| crystal | symmetry | system | method | result | observed |
|---|---|---|---|---|---|
| NaGaH2 | Pnma | - | r²SCAN | energy to give off H2 0.33 eV per molecule; mass that the first step gives off as H2 1.33 % | - |
| Cu1 Mn3 Rb1 S4 | Ima2 | - | GGA-PBE | density 3.32 g/cm³; energy above competing phases -28 meV/atom; cohesive energy 3.89 eV/atom | - |
| Cr4SiB4 | Immm | - | GGA-PBE | magnetic moment 0.0 μB/atom | - |
| C1 Ge1 Mn3 | Pm-3m | non-spin-polarized | r²SCAN | bulk modulus 264 GPa | - |
| lithium metaantimonate | R-3 | - | r²SCAN | density 5.17 g/cm³; energy above competing phases 29 meV/atom; cohesive energy 4.32 eV/atom | - |
| LaCo2B2 | I4/mmm | - | r²SCAN | density 7.01 g/cm³; energy above competing phases -64 meV/atom; cohesive energy 5.59 eV/atom; states at Fermi level 0.40 per eV per atom | - |
| zirconium(III) chloride | Cmcm | - | r2SCAN+D4 | density 3.32 g/cm³ | ZrCl3 (phase not stated): density = 3.05 g/cm³ |
| Be1 Li1 P1 | P4/nmm | - | HSE | theoretical least direct gap 2.23 eV; density 2.02 g/cm³; energy above competing phases -131 meV/atom | density = 1.98 g/cm³ (anti-PbFCl type) |
| Ca7Zr3Sb2O18 | P1 | - | r2SCANh | magnetic moment 0.0 μB/atom | - |
| Al1 K1 Pt2 | P63/mmc | - | r²SCAN | formation energy -0.5 eV/atom | - |
| CoAsO4 | P2/c | no spin | r2SCAN+U | volume 9 Å³/atom | - |
| PaCuAs2 | P4/nmm | - | r²SCAN | volume 19 Å³/atom | - |
| Na3Nb3O6(BO3)2 | Cc | gap: G0W0, wavelength: 589, thickness: 500 | r²SCAN | theoretical Kane energy of the transition across the least direct gap 0.05 eV | - |
| B1 Bi2 H1 O5 | Cm | - | r²SCAN | magnetic moment 0.0 μB/atom | - |
| Pt4 Sb4 Ti3 | I-42m | - | r²SCAN | density 9.98 g/cm³; energy above competing phases -139 meV/atom; cohesive energy 5.14 eV/atom | - |
| Cs1 H5 Ir1 La1 | P4/nmm | - | HSE | theoretical band gap 0.6 eV | - |